We ran DFT (r2SCAN) on monoclinic K2TiBr4I2 (space group C2/m) and found that its mass density is 3.697 g/cm^3, its mean NN distance is 2.775 Å, its cell length a is 13.25 Å, its b is 7.461 Å, its cell length c is 7.649 Å and its β angle of the conventional unit cell is 123.8 °.
When GaMn$_{6}$ZrSi$_{5}$ (space group P$\bar{6}$m2) is calculated with DFT (r2SCAN), the average DOS within approximately ±0.4 eV of the Fermi level is 0.439 states/eV per atom, the spin polarization near the Fermi level is -2.65 %, the Hill-averaged shear modulus G$_{H}$ is 121.0 GPa, the Young's modulus (Voigt–Reuss–Hill average) is 292.5 GPa, the elastic stiffness c11 is 331.8 GPa and the elastic stiffness c12 is 92.44 GPa.
We ran DFT (r2SCAN) on Ba2CdReO6 (space group Fm-3m) and found that its average DOS within approximately ±0.2 eV of the Fermi level is 0.482 states/eV per atom, its spin polarization near the Fermi level is 99.85 % and its largest local spin magnetic moment μ$_{spin}$ is 0.796 Bohr magnetons.
We ran DFT (PBEsol) on BiInSe$_{2}$ (space group P4/mmm) and found that its E$_{f}$ is -0.33 eV atom⁻¹.